First-principles data

Task: estimate the ωB97X-D3(BJ) result for the gas-phase oxidative addition Rh(C2H4)(acac) + N2H4 → Rh(C2H4)(acac)(NH2)2 (acac: acetylacetonate) (remark: spin-contaminated).
Answer: activation entropy at 298 K and 1 bar (from separated reactants, singlet path) -170.2 J/(mol K) and zero-point contribution to the activation enthalpy (from separated reactants, singlet path) -4.8 kJ/mol

Q: What does LAK ΔSCF on r2SCAN geometries give for a random atom in amorphous In-Ga-Zn-O (In:Ga:Zn = 2:1:1) (pristine structure) (remark: not checked against measurements; a learned potential made the glass)?
A: The core-level Ga 2p binding-energy shift (relative to its element's mean in the defect-free film, mean over 16 sites) is -0.07 eV, the core-level Ga 2p binding-energy shift (relative to its element's mean in the defect-free film, lowest of 16 sites) is -0.48 eV, the core-level Ga 2p binding-energy shift (relative to its element's mean in the defect-free film, highest of 16 sites) is 0.44 eV, the scatter (1σ) of the core-level Ga 2p binding-energy shift (over 16 sites) is 0.25 eV and the core-level Ga 2p binding-energy shift (relative to its element's mean in the defect-free film, mean over the 10 sites where it's bonded to 4 O) is -0.09 eV.

Task: estimate the HSE06-D3(BJ)//r2SCAN+rVV10 with a ωB97M-V cluster correction result for the etch step (*O)SiF3 + FNO(g) → *ONO + SiF4(g) (FNO breaking the last Si-O back bond; once the site has reacted with 2 HF) on amorphous SiO2 with 4.1 F per nm² (at the Si that starts bonded to F at 1.56, F at 1.57, F at 1.57 and O at 1.60 Å, whose 1.60 Å bond breaks, 1.45 nm² cell) (remark: not checked against measurements; a better way to the gas may need less; one patch of a glass that a learned potential made; one site of one small amorphous model; the surface is metastable, as it has a lower form).
Answer: desorption energy of the gaseous product 0.14 eV

Task: estimate the HSE06 result for molybdenum at the zinc position in cubic Zn4SeS3 (No. 215) (alloy with ordered site occupancies) (remark: less sure for a partly filled d or f shell; the host's gap may be too narrow).
Answer: transition level above valence band (+2/+1) 1.03 eV, transition level below conduction band (+2/+1) 2.01 eV, transition level above valence band (+1/0) 1.77 eV, transition level below conduction band (+1/0) 1.26 eV, transition level above valence band (0/-1) 2.62 eV and transition level below conduction band (0/-1) 0.41 eV

Q: What does detailed balance with unit sticking on optB88-vdW//rev-vdW-DF2 give for HMe-amd adsorbed on Al/Ru-terminated RuAl(110) (HMe-amd: N,N'-dimethylacetamidine) (remark: the same calculation in rev-vdW-DF2 missed its lab check on binding energies)?
A: The log10 of the desorption rate constant in s⁻¹ (200 °C) is -1.0, the log10 of the desorption rate constant in s⁻¹ (300 °C) is 2.7 and the log10 of the desorption rate constant in s⁻¹ (400 °C) is 5.2.

Task: estimate the ωB97X-D3(BJ) result for the complex of MoO2ClI with TiCl3I formed when MoO2I2 and TiCl4 exchange ligands in the gas phase (spin singlet).
Answer: Mo-I distance (bond that the reaction breaks) 2.76 Å, Mo-I Mayer bond order (bond that the reaction breaks) 0.82, Ti-Cl distance (bond that the reaction breaks) 4.19 Å, Ti-Cl Mayer bond order (bond that the reaction breaks) 0.00, Mo-Cl distance (bond that the reaction forms) 2.25 Å and Mo-Cl Mayer bond order (bond that the reaction forms) 1.11

Task: estimate the PBEsol in Quantum ESPRESSO on r2SCAN+rVV10 geometries result for an MFM capacitor at V = 0 (film: Pca21 Hf0.5Zr0.5O2 (001), both electrodes: Re (0001)) (thickness: 8 cation planes, alloy: ordered, electrodes: hcp Re strained to the film, model: abrupt single-domain, P reference: cubic fluorite) (remark: not checked against measurements; the electrode is strained by up to 5.5%).
Answer: out-of-plane electric field in the film (negative if it opposes the polarization) 4.9 MV/cm

Task: estimate the HSE06 result for a pair made of boron at the gallium position and manganese at the gallium position in wurtzite GaN (No. 186) (most stable configuration of each charge state) (remark: not checked against measurements).
Answer: transition level above the valence band top at a hydrostatic volume change of -1.5% (0/-1) 1.755 eV, transition level above the valence band top at a hydrostatic volume change of +1.5% (0/-1) 1.635 eV, transition level above the valence band top at -2% biaxial strain in the (001) plane (0/-1) 1.766 eV, transition level above the valence band top at +2% biaxial strain in the (001) plane (0/-1) 1.543 eV, transition level above the valence band top at -1% strain under uniaxial stress along [100] in the most favourable orientation (0/-1) 1.681 eV and transition level above the valence band top at +1% strain under uniaxial stress along [100] in the most favourable orientation (0/-1) 1.670 eV

Task: estimate the r2SCAN+rVV10 result for the band of the C-C stretch of CH bonded to two C and Ru (mixed with the skeletal bend at Ru bonded to two C and 9 Ru; the 4th highest in wavenumber of 5 such; one mode per cell) at the reacting site after the step RuCp2 → Ru(C5H5)* + C5H5* on uncovered (0001) face of ruthenium (supercell cross-section 1.0 nm²) (remark: not checked against measurements; the product may have lower forms).
Answer: infrared intensity (per cell, field normal to the surface) 1.3 km/mol

Q: What does DD-PBE0 on HSE06 geometries give for C on N's site next to Zr on Al's site in wurtzite AlN (P63mc) (charge +1, spin 1/2, about C3v symmetry, nucleus: Al with 4 N at 1.88 to 1.96 Å, 7.04 Å from the atom with the most spin)?
A: The quadrupole coupling eQVzz/h of ²⁷Al is 5.46 MHz and the net spin on the atom (in its Voronoi cell) is 0.001 electrons.

Task: estimate the HSE06 result for a pair made of hafnium at the aluminum position and nitrogen at the oxygen position in theta-Al2O3 (No. 12) (charge -1, spin 1/2, on the Al site with 6 O at a mean 1.93 Å and the O site with 4 Al at a mean 1.93 Å, about Cs symmetry, nucleus: O with 2 Al at 1.75 to 1.80 Å and 1 Hf at 2.04 Å, 2.04 Å from the atom with the most spin, mean of 2 alike).
Answer: principal ¹⁷O hyperfine value (smallest in size) -26.9 MHz, principal ¹⁷O hyperfine value (middle in size) -27.4 MHz, principal ¹⁷O hyperfine value (largest in size) -51.6 MHz and core-polarization part of the isotropic ¹⁷O hyperfine coupling 4.80 MHz

Task: estimate the r2SCAN on HSE06 geometries result for Zn on Ge's site in rutile GeO2 (P42/mnm) (charge +1, spin 3/2, about C2h symmetry, nucleus: O with 3 Ge at 1.89 to 1.90 Å, 2.62 Å from the atom with the most spin, mean of 4 alike) (remark: in a test radical the isotropic part was over 25% off the all-electron value).
Answer: isotropic ¹⁷O hyperfine coupling a -1.77 MHz and axial ¹⁷O hyperfine coupling b (A∥ = a + 2b) -2.56 MHz

Task: estimate the optB88-vdW on rev-vdW-DF2 geometries result for an ordered monolayer of the thiol C12H26S (R-SH → RS* + ½ H2, R = dodecyl) on bare (001) facet of the β polymorph of Mo2N (remark: this kind of calculation missed its lab check; r2SCAN+rVV10's magnetism here may be an artefact).
Answer: packing density with the lowest energy per molecule (out of 3.69 and 5.54) 3.69 molecules/nm²

Task: estimate the DD-r2SCAN result for zirconium at the gallium position in CuAu-I ordered InGaAs2 (ordered alloy, ground-state structure in each charge state) (remark: not checked against measurements).
Answer: lowest principal value of the elastic dipole (positive if it expands the crystal) (charge +1, Fermi level at the valence band top) 3.0 eV, middle principal value of the elastic dipole (positive if it expands the crystal) (charge +1, Fermi level at the valence band top) 7.4 eV and highest principal value of the elastic dipole (positive if it expands the crystal) (charge +1, Fermi level at the valence band top) 7.4 eV

Q: What does r2SCAN give for a Ga atom (bonded to 4 O; 3.15 Å from the defect) at interstitial H (charge -1; as H on metal; nearest metals Ga at 1.5 Å, In at 2.5 Å, Ga at 2.8 Å, Ga at 2.9 Å and Ga at 3.2 Å) in amorphous ternary oxide containing indium and gallium in a mole ratio of 1 to 5 (remark: not checked against measurements; a learned potential made the glass; usually not the lowest form at this charge; without the cell's charged background, about 0.2 eV higher per unit of positive charge; with the core hole its sign may differ)?
A: The initial-state Ga 1s binding-energy shift (relative to its element's mean in the defect-free film) is 0.22 eV and the initial-state Ga 1s binding-energy shift (relative to the same atom without the defect) is 0.15 eV.

Q: What does r2SCAN+rVV10 give for the reaction Si-H* + Si3H8 → Si-SiH2(SiH3)* + SiH4 (ligand exchange on a hydrogen-ended surface) on dimerized silicon (100)-(2×1) with one Si–H bond per dimer atom (slab area 1.18 nm² per cell)?
A: The H-Si distance at the transition state (a bond that the reaction forms) is 1.78 Å, the Si-Si distance at the transition state (a bond that the reaction forms) is 2.57 Å, the Si-H distance at the transition state (a bond that the reaction breaks) is 1.86 Å, the Si-Si distance at the transition state (a bond that the reaction breaks) is 2.52 Å and the lower bound on the transition state's imaginary frequency is 592 cm-1.

Q: What does PBEsol ΔSCF on r2SCAN+rVV10 geometries give for a surface O atom (bonded to Ir, and to Mo of the adsorbate; 0.9 Å above the adsorbate-free surface's top heavy atom) beside reacted MoCl5 (split into Cl4Mo (on Ir and O) and Cl (on Ir)) on (2×2) phase of fcc-site O on Ir(111) at 1/4 ML coverage (adsorbate coverage of 0.98 per nm²) (remark: its lab check passed, but had no case like this; other products may be lower)?
A: The core-level O 1s binding energy (from the Fermi level, calibrated to one measured line) is 530.49 eV.

Task: estimate the r2SCAN+rVV10 on rev-vdW-DF2 geometries result for an ordered monolayer of the thiol C6H5F9S (R-SH → RS* + H*, R = 1H,1H,2H,2H-perfluorohexyl, H* on a surface anion) on pristine anatase TiO2(101) (coverage 2.07 molecules nm⁻², 2 per surface cell) (remark: not checked against measurements; protons moved, so the layer isn't quite the equation's product).
Answer: reaction energy per molecule (from the uncoated surface and the gas, negative if favourable) -1.42 eV

Q: What does rev-vdW-DF2 give for an ordered monolayer of the phosphonic acid C11H26NO3P (R-PO(OH)2 → RPO3H* + H*, R = 11-aminoundecyl, H* on a surface anion) on unmodified WO3(001) in the monoclinic phase (coverage 3.69 molecules nm⁻², 2 per surface cell) (remark: this kind of calculation missed its lab check; such tilts were far too large; protons moved, so the layer isn't quite the equation's product)?
A: The mean tilt of the tails from the surface normal is 49 degrees.

Q: What does rev-vdW-DF2 give for the reaction Al(CH3CH(CH2)CH3)(MeCp)* → Al(MeCp)* + CH3CH(CH2)CH3* on Al-terminated D023-ZrAl3(110) (remark: this method puts whole depositions too far uphill)?
A: The reaction energy (each species adsorbed separately) is -0.17 eV.

Task: estimate the PBE0-D3(BJ)//ωB97X-D3(BJ) result for the gas-phase HfI4 + Si2Cl6 silylation product complex before separation into Hf(SiCl3)I3 and SiCl3I (spin singlet) (remark: not checked against measurements).
Answer: enthalpy at 298 K relative to the separated reactants 76.3 kJ/mol

Q: What does r2SCAN+rVV10 with HSE06 band edges give for barium at the molybdenum position in 2H-MoTe2 (No. 194) (remark: a further charge may be stable)?
A: The lowest stable charge is -2 e.

Q: What does PBEsol ΔSCF on r2SCAN+rVV10 geometries give for an O atom (in O2Ru; bonded to Ru, and to 2 W of the surface) of reacted RuO4 (split into O2Ru (on W) and 2 × O (on W)) on half-monolayer (2×1) phase of O in triply coordinated sites on W(110) (adsorbate coverage of 0.88 per nm²) (remark: not checked against measurements; other products may be lower)?
A: The core-level O 1s binding-energy shift (relative to O bonded to Ru in gaseous RuO4, after adding the adsorbate-free surface's work function) is -3.94 eV.

Q: What does harmonic transition-state theory on rev-vdW-DF2 give for the dissociation of adsorbed H2 into 2 adsorbed H on Si-terminated tetragonal WSi2(112) precovered with Cl at 9.6 atoms/nm² (cell cross-section 1.24 nm^2) (remark: this method missed its lab check on clean surfaces' barriers; the barrier may be far too high, as the path may not begin at the reactant's lowest pose; the saddle has no imaginary mode on a rigid slab; the surface itself rearranges; counts from the reactant's rearranged layer; the search may have missed a lower arrangement of the layer; may include a further rebuilding of the surface; DFT didn't follow the whole path)?
A: The log10 of the reaction probability per collision from the gas (300 °C, if the layer doesn't block it) is -7.4.